compound & symmetry & system & observed & functional & remark & result \\
\hline
cubic YFeF$_6$(001) surface & Fm-3m & d$_{slab}$ = 4.1 Å & - & HSE06 & - & largest spin moment on one atom 4.146 μB \\
trigonal Pd$_6$S & P-31c & neutral Pd antisite on the S site, Pd-rich case, periodic cell with 42 atoms & - & r2SCAN+SOC & doubtful: it includes the strain energy of another functional's geometry & defect formation energy 3.00 eV \\
Sr2As & I4/mmm & Bi substituting for As, 1 in 10 & - & PBEsol & - & substitution energy 0.42 eV \\
triclinic K$_2$Sn$_4$SeS$_7$ & P1 & - & - & PET-MAD-S 1.6 (machine-learned potential) & - & bulk modulus 18 GPa \\
orthorhombic V$_5$Au & Cmmm & Pd at the Au position, 1/4 substitution & - & r²SCAN & - & lattice constant a 4.404 Å; lattice constant b 12.27 Å; lattice constant c 3.049 Å; mean distance from the doped site to its 14 nearest neighbours 2.807 Å; change in volume per atom -0.713 % \\
hexagonal Cu$_2$Sn$_3$(0001) surface & P6$_3$/mmc & d$_{slab}$ = 6.3 Å & - & BEEF-vdW & - & surface energy 0.63 J/m2 \\
cubic Gd$_4$PdGa$_{12}$ & Im-3m & Si at the Ga position (9-fold site), 1/24 substitution & - & MACE-MPA-0 (machine-learned potential) & - & substitution energy 0.25 eV \\
tetragonal Pb$_4$SnTe$_5$ & I4/mmm & - & - & HSEsol & - & mean electron mass 0.14 m_e \\
tetragonal UWN$_4$ & P4/mmm & - & - & PBEsol & - & volume 10.7 Å³/atom \\
hexagonal BaHf$_3$N$_4$ & P6$_3$/mmc & Ti at the Hf position (site 2 of 2), 1/18 substitution & - & PET-MAD-S 1.6 (machine-learned potential) & - & substitution energy 0.48 eV \\
monoclinic ScPb$_2$BiO$_6$(010) surface & P2$_1$/c & d$_{slab}$ = 5.8 Å & - & HSE06 & - & ionization energy 5.87 eV \\
InAlN2 & Cm & B substituting for Al (site 2 of 3), 1 in 8 & Al0.5In0.5N (alloy, wurtzite, P63mc): optical gap = 2.56 eV (film, sputtered on sapphire, degenerate n-type 10^20-10^21 cm-3, Burstein-Moss shifted) & evGW@r2SCAN & - & computed widest gap near the Fermi level 2.521 eV; computed gap between filled and empty levels 2.521 eV \\
SrCaCo4Ga3B & C2 & - & - & r²SCAN & - & volume 16.5 Å³/atom \\
rhombohedral YNi$_4$Ga$_2$Al(10-10) surface & R-3m & d$_{slab}$ = 3.5 Å & - & HISS & doubtful: it includes the strain energy of another functional's geometry & surface energy 1.78 J/m2 \\
tetragonal Ti$_2$ZnSn(100) surface & I4/mmm & d$_{slab}$ = 8.0 Å & - & rev-vdW-DF2 & doubtful: it includes the strain energy of another functional's geometry & surface energy 1.48 J/m2 \\
hexagonal SrPd$_2$Al(10-10) surface & P6$_3$/mmc & d$_{slab}$ = 3.8 Å & - & PBEsol & - & surface energy 1.36 J/m2 \\
tetragonal cerium orthoniobate(001) surface & I4$_1$/a & d$_{slab}$ = 5.6 Å & - & PBEsol & - & work function 3.46 eV \\
Ti4C2SbP & P-6m2 & (11-20) surface, 7.9 Å film & - & HSE06 & doubtful: it includes the strain energy of another functional's geometry & surface energy 2.02 J/m2 \\
orthorhombic scandium sesquiselenide(010) surface & Fddd & d$_{slab}$ = 5.4 Å & - & HSE06 & - & ionization energy 6.08 eV \\
HfZr2S6 & P-31m & sheet, 3 layers & - & HSE06+D3 & - & ionization energy 7.04 eV \\
tetragonal BaPd$_4$BiP$_2$ & P4/mmm & neutral Pd antisite on the P site, simulation box of 32 atoms & - & HSE06 & - & density of states within about 0.4 eV of the Fermi level 0.472 states/eV per atom \\
tetragonal MoPtNi$_2$(100) surface & I-4m2 & d$_{slab}$ = 7.3 Å & - & r²SCAN & - & work function 5.03 eV \\
hexagonal Pt$_3$In$_2$ & P6$_3$/mmc & Hf at the In position (site 2 of 3), 1/16 substitution & - & r2SCAN+SOC & - & density of states within about 0.4 eV of the Fermi level 0.257 states/eV per atom \\
tetragonal Sr$_2$RuPt$_3$Ge$_4$ & P-4m2 & neutral native Pt interstitial, simulation box of 30 atoms & - & HSE12 & - & density of states within about 0.4 eV of the Fermi level 0.264 states/eV per atom \\